{"formula": "wurtzite Al0.75Sc0.25N with O on 6.25% of the anion sites and compensating vacancies on 2.08% of the cation sites", "case": "(0001) film at -3% biaxial strain, one quasi-random Al35Sc12N45O3 cell, lowest unconstrained path found for polarization reversal in 48 formula units", "xc": "DFT-r2SCAN", "remark": "not checked against measurements", "switching barrier [meV per formula unit]": 76.0}
{"formula": "wurtzite AlN", "sg": "P63mc", "case": "Ga on Al's site next to Y on Al's site, charge +1, spin 1/2, about C1 symmetry, nucleus: Al with 4 N at 1.85 to 1.95 Å, 1.95 Å from the atom with the most spin", "xc": "DFT-HSE06", "quadrupole coupling eQVzz/h of ²⁷Al [MHz]": 11.1, "field-gradient asymmetry η": 0.41, "net spin on the atom (in its Voronoi cell) [electrons]": -0.002, "net s spin on the atom (in its PAW sphere) [electrons]": -0.002, "net p spin on the atom (in its PAW sphere) [electrons]": -0.005, "net d spin on the atom (in its PAW sphere) [electrons]": 0.003}
{"formula": "Ti6 cluster adsorbed on clean RuAl(110)", "case": "lowest form found, unreacted with the surface", "xc": "DFT-PBEsol", "remark": "the same calculation in r2SCAN+rVV10 missed its lab check", "binding energy per atom against isolated adatoms (positive if bound) [eV]": -0.33, "energy to detach one atom as an isolated adatom [eV]": -0.39, "energy per atom relative to the bulk metal [eV]": -0.42, "binding energy per atom against free atoms (positive if bound) [eV]": 6.25, "energy to split into adsorbed clusters of 4 and 2 atoms [eV]": -0.37, "energy to split into adsorbed clusters of 3 and 3 atoms [eV]": -0.58}
{"formula": "TaF5 adsorbed on the Si-terminated TaSi2(10-12) surface pre-covered by 13.8 H nm⁻²", "case": "1.53 nm² cell", "xc": "rev-vdW-DF2", "remark": "this method missed its lab check on clean surfaces", "adsorption energy (negative if bound) [eV]": -0.58}
{"formula": "CH3CH(CH3)OH(ads) → CH3CH(CH2)OH(ads) + H(ads) on Ru(0001) with 1.3 nm⁻² of preadsorbed hexafluoroacetylacetonate", "case": "1.59 nm² cell, hfac: hexafluoroacetylacetonate", "xc": "optB88-vdW//rev-vdW-DF2", "remark": "the same calculation in rev-vdW-DF2 missed its lab check on clean surfaces' barriers; the clean surface's cell may differ in width", "energy of the transition state less that on the clean surface, both relative to the gas [eV]": -0.61}
{"formula": "β-Si3N4(0001) slab with 6.0 NH2 and 6.0 NH surface sites per nm²", "case": "reaction B-N-H* + AlMe3 → B-N-AlMe2* + CH4 (next cycle's ligand exchange; following N-H* + BCl3 → N-BCl2* + HCl and then N-BCl2* + NH3 → N-BCl(NH2)* + HCl and then N-BCl(NH2)* + NH3 → N-B(NH2)2* + HCl; the grafted B is bonded to one NH of the surface), 1.50 nm² cell", "xc": "r2SCAN+rVV10", "remark": "not checked against measurements", "adsorption energy before reaction (negative if bound) [eV]": -1.48, "reaction energy (from the separated reactants to the separated products) [eV]": -1.97, "reaction energy (from the separated reactants to the separated products, at the best site found) [eV]": -2.08, "reaction energy (from the separated reactants to the adsorbed products, before desorption) [eV]": -2.07, "desorption energy of the gaseous product [eV]": 0.10}
{"formula": "Al(CH3) surface species on a Ni2Al3(10-11) slab with aluminum termination", "xc": "optB88-vdW//rev-vdW-DF2", "remark": "the same calculation in rev-vdW-DF2 missed its lab check", "formation energy (against Al(s), CH4(g) and H2(g)) [eV]": -0.17}
{"formula": "Ge(100)-(2×1) with mixed SH/H termination, one SH and one H on every dimer, all SH on a common side of the row", "case": "etch step (*Ge)2(*GeH)Ge(SH) + H2O(g) + H2O(g) → (*Ge)(*GeH)Ge(OH)(SH) + *GeH + H2O(g) (H2O breaking the Ge-Ge back bond, with a second H2O as the proton's relay), at a site where one Ge atom starts bonded to S at 2.26, Ge at 2.45, Ge at 2.46, Ge at 2.50 Å, 1.28 nm² cell", "xc": "r2SCAN+rVV10", "remark": "not checked against measurements; a better way to the gas may need less", "desorption energy of the gaseous product [eV]": 0.56}
{"formula": "Hf0.5Zr0.5O2, tetragonal, S.G. P42/nmc, 6.25% of cation sites occupied by Sn", "case": "clamped to the polar phase's (111) plane at 0% biaxial strain, in its own lowest orientation, one quasi-random Hf15Zr15Sn2O64 cell", "xc": "DFT-PBEsol", "remark": "the same calculation in r2SCAN+rVV10 missed its lab check", "energy relative to the polar Pca21 film [meV per formula unit]": 47.2}
{"formula": "elementary step CH4* → CH3* + H* on the Al/Cu-terminated η2-CuAl(001) surface, with cell axes ordered b < c < a", "xc": "r2SCAN+rVV10//rev-vdW-DF2", "remark": "not checked against measurements", "reaction energy (each species adsorbed separately) [eV]": -0.02}
{"formula": "near-interface O vacancy plus N at the 4H-SiC(0001)/Al2O3 interface", "case": "0.8 Å into the amorphous Al2O3 from interface 1, the Si face, (0001), of 4H-SiC against Al2O3", "xc": "DFT-r2SCAN", "remark": "one site in one model; a lower structure may be missing; not checked against measurements", "binding energy (positive if bound) relative to a free N atom (Fermi level at the VBM of 4H-SiC) [eV]": 4.56}
{"formula": "gas-phase abstraction Rh(EtCp)(chd) + Br → Rh(cyclo[C(CH2CH2)CHCHCHCH])(chd) + HBr", "case": "chd: 1,3-cyclohexadiene", "xc": "collision-limit rate theory on r2SCAN-D4//ωB97X-D3(BJ)", "remark": "not checked against measurements; no saddle was found, and the real rate may be far lower", "log10 of an upper bound on the rate constant in cm³ molecule⁻¹ s⁻¹ (100 °C, high-pressure limit)": -12.8, "log10 of an upper bound on the rate constant in cm³ molecule⁻¹ s⁻¹ (200 °C, high-pressure limit)": -11.6, "log10 of an upper bound on the rate constant in cm³ molecule⁻¹ s⁻¹ (300 °C, high-pressure limit)": -10.9, "log10 of an upper bound on the rate constant in cm³ molecule⁻¹ s⁻¹ (400 °C, high-pressure limit)": -10.4}
{"formula": "a-GaZnO (Ga:Zn = 1:2)", "case": "Zn atom (bonded to 4 O; 2.55 Å from the defect) at interstitial H (charge +1; as a hydroxyl; nearest metals Ga at 2.4 Å, Zn at 2.5 Å, Zn at 2.5 Å, Zn at 2.7 Å and Zn at 2.7 Å)", "xc": "DFT-r2SCAN", "remark": "such values missed their lab check; a learned potential made the glass; includes a lasting rearrangement of the glass", "quadrupole coupling C_Q of ⁶⁷Zn [MHz]": 24.2, "field-gradient asymmetry η": 0.23}
{"formula": "gas-phase dissociative ionization e⁻ + Si(NMe2)2(OiPr) → Si(NMe2)(OiPr) + NMe2⁺ (rearranged) + 2 e⁻", "xc": "PBE0-D3(BJ)//ωB97X-D3(BJ)", "remark": "not checked against measurements", "thermochemical threshold energy at 0 K [eV]": 7.80}
{"formula": "Zr(cyclo[CCHCHCHCH])Cl3 adsorbed on Si-terminated ZrSi2(021) (axes c < a < b)", "xc": "rev-vdW-DF2", "remark": "this method missed its lab check", "formation energy (against Zr(s), CH4(g), HCl(g) and H2(g)) [eV]": -0.79}
{"formula": "ZrB2", "sg": "P6/mmm", "case": "AlB2-type structure, in tension along [10-10], other stresses relaxed", "xc": "RPBE", "remark": "not checked against measurements", "engineering tensile strain at the peak stress [%]": 10.9}